Simulation summary

compound, space group, case, theory, result
rhombohedral InBi, R-3m, -, DFT-LDA, density of states within about 0.2 eV of the Fermi energy 0.614 states/eV per atom; average vF 10.50 10⁵ m/s
tetragonal ZrNiSi2, P4/mmm, -, DFT-LDA, density of states within about 0.2 eV of the Fermi energy 0.471 states/eV per atom; average vF 4.791 10⁵ m/s
orthorhombic Ni3Ag3Sn2, Amm2, -, AM05, density of states within about 0.2 eV of the Fermi energy 0.575 states/eV per atom
trigonal NbWSSe3, P3m1, "-3% biaxial strain in the (0001) plane, other dimensions held", DFT (PBE), density of states within about 0.2 eV of the Fermi energy 0.535 states/eV per atom
monoclinic PtPd2NiSi4, Pm, -2% biaxial strain in the (010) plane, BLYP, density of states within about 0.2 eV of the Fermi energy 0.242 states/eV per atom
trigonal Sn2PbSi, P3m1, on the lattice of Sn2GeSi, DFT (PBE), density of states within about 0.2 eV of the Fermi energy 0.210 states/eV per atom; average vF 4.083 10⁵ m/s
rock-salt LaSb, -, -, DFT (PBE), density of states within about 0.2 eV of the Fermi energy 0.135 states/eV per atom
PdNi3Ge4, Pm, +2% uniaxial strain along [010], DFT (PBE), density of states within about 0.2 eV of the Fermi energy 0.338 states/eV per atom; energy relative to the unstrained structure 1.663 meV per atom; stress along the uniaxial loading direction (positive for tension) 1.822 GPa